Simulation summary

compound & symmetry & theory & result \\
\hline
AlPoBr & P21/c & r²SCAN + spin-orbit coupling & VB spin splitting 0.00 meV; valence-band linear Rashba/Dresselhaus spin-splitting coefficient 0.00 eV Å; conduction band spin-splitting energy 0.00 meV; spin-splitting coefficient α for conduction electrons 0.00 eV Å \\
As2Sr & P2_1/c, #14 & r²SCAN + spin-orbit coupling & VB spin splitting 0.00 meV; valence-band linear Rashba/Dresselhaus spin-splitting coefficient 0.00 eV Å; conduction band spin-splitting energy 0.00 meV; spin-splitting coefficient α for conduction electrons 0.00 eV Å \\
CdS5Sr2Zr & Cmc2_1, #36 & r²SCAN + spin-orbit coupling & VB spin splitting 0.00 meV; valence-band linear Rashba/Dresselhaus spin-splitting coefficient 0.05 eV Å; conduction band spin-splitting energy 0.00 meV \\
Cl3GeLi & R3m, #160 & r²SCAN + spin-orbit coupling & VB spin splitting 42 meV; conduction band spin-splitting energy 0.00 meV; spin-splitting coefficient α for conduction electrons 0.10 eV Å \\
IO5Rb3 & Cmcm, #63 & r²SCAN + spin-orbit coupling & VB spin splitting 0.00 meV; valence-band linear Rashba/Dresselhaus spin-splitting coefficient 0.00 eV Å; conduction band spin-splitting energy 0.00 meV; spin-splitting coefficient α for conduction electrons 0.00 eV Å \\
AuNSr2 & R3m, #160 & r²SCAN + spin-orbit coupling & VB spin splitting 13 meV; conduction band spin-splitting energy 30 meV; spin-splitting coefficient α for conduction electrons 0.43 eV Å \\
Cs2Ga3 & I4/mmm, #139 & r²SCAN + spin-orbit coupling & VB spin splitting 0.00 meV; valence-band linear Rashba/Dresselhaus spin-splitting coefficient 0.00 eV Å; conduction band spin-splitting energy 0.00 meV; spin-splitting coefficient α for conduction electrons 0.00 eV Å \\
Na2NbOF5 & Cm & r²SCAN + spin-orbit coupling & VB spin splitting 0.00 meV; conduction band spin-splitting energy 0.00 meV \\